## interstitial H in amorphous InGaZnO4 of low density (4.75 g/cm³), mean over O sites bonded to 2 In + 1 Ga + 1 Zn
r²SCAN results
remark: a learned potential made the glass; not checked against measurements
relative site energy versus the average O site (q = +1): 0.20 eV

## tetragonal LiBi in P4/mmm, tetragonal, r2SCAN-relaxed structure
r2SCAN + Boltzmann transport with a constant mean free path results
remark: not checked against measurements
transverse orbital magnetoresistance Δρ/ρ at Bλ = 100 T nm (averaged over three axes): 1.2 %
transverse orbital magnetoresistance Δρ/ρ at Bλ = 1000 T nm (averaged over three axes): 28 %
three-axis-averaged longitudinal orbital magnetoresistance at Bλ = 100 T·nm: 0.25 %
three-axis-averaged longitudinal orbital magnetoresistance at Bλ = 1000 T·nm: 5.6 %

## cubic Sc4Ir7Ge6 in Im-3m, cubic, r2SCAN-relaxed structure
LAK results
ρλ at constant λ: 24.9 ×10⁻¹⁶ Ω m²

## dimerized Si0.5Ge0.5(100)-(2×1) with all dimer atoms singly capped by hydrogen, etch step (*Ge)(*GeH)(*Si)Si(OH) + H2O(g) → (*Ge)(*Si)Si(OH)2 + *GeH2 (H2O breaking the Si-Ge dimer bond), initial d(Si–O) = 1.66 Å, d(Si–Si) = 2.36 Å, d(Si–Ge) = 2.40 and 2.46 Å at the reacting Si, 2.46 Å bond cleaved, 1.22 nm² supercell
RPBE//r2SCAN+rVV10 results
remark: not checked against measurements; one random arrangement of the alloy
reactant adsorption energy (negative if bound): -0.18 eV
ΔE (separated reactants → product): -0.37 eV

## β-Si3N4(0001) covered with NH2 (6.0 nm⁻²) and NH (6.0 nm⁻²), band of the Si-N stretch of NH2 bonded to Si (mixed with the motion of the slab's own bonds; 2 modes per cell) at the reacting site before the step N-H* + HfCp(NMe2)3 → N-Hf(C5H5)(NMe2)2* + HNMe2, 1.5 nm² surface cell
r2SCAN+rVV10 results
remark: not checked against measurements
surface-normal component of the infrared intensity per cell: 45 km/mol

## dissociative electron attachment to gas-phase Sr(O2CH)2 forming O2CH⁻ and Sr(O2CH)
CCSD(T)//ωB97X-D3(BJ) results
remark: not checked against measurements
0 K thermochemical limit for the reaction: 2.17 eV

## Hf0.5Zr0.5O2 in the antipolar Pbca structure, dual-substituted on the cation sublattice with 12.5% Y and 12.5% Ta, σ = 0, single SQS configuration, Hf12Zr12Y4Ta4O64
LDA results
remark: not checked against measurements
pseudocubic short-axis length: 4.985 Å
middle pseudocubic lattice parameter: 5.036 Å
longest pseudocubic lattice parameter: 5.199 Å

## tetragonal tantalum arsenide in I4_1md, tetragonal, isolated 1.76 nm thick (001) slab, 12 atomic planes, different top and bottom terminations (top: Ta), 300 K, current flow in the better-conducting in-plane ⟨100⟩ direction
PBEsol on rescaled r2SCAN geometries results
remark: not checked against measurements
ballistic conductance per unit width for a Fermi level shift of -0.2 eV: 9.72 G₀/nm
ballistic conductance per unit width for a Fermi level shift of -0.1 eV: 9.81 G₀/nm
ballistic conductance per unit width for a Fermi level shift of +0.1 eV: 6.53 G₀/nm
ballistic conductance per unit width for a Fermi level shift of +0.2 eV: 5.60 G₀/nm